DFT results

PbTiSrBaO$_6$ [Pmm2] (biaxially strained by +1.6% in the (001) plane) was studied in PET-OMat-S (machine-learned potential), where its energy difference ΔE with respect to the unstrained lattice equals 5.192 meV/atom and its mean in-plane stress (negative in compression) equals 3.437 GPa.